crystal	system	functional	remark	activation energy for permeation, from the gas phase to the top of the easiest path through the glass [eV]	migration barrier from the lowest-energy site to the highest saddle point on the most favorable path through the glass [eV]
densified amorphous SiO2	one N2 molecule, at one cell's bottleneck, in a ring of 9 Si and 9 O atoms, centred 2.12 Å from the nearest atom of the undisturbed glass, closest contact N to O 2.42 Å	PBE0-D3(BJ) on r2SCAN+rVV10 geometries	not checked against measurements; the glass is a bond-switching model	2.14	2.03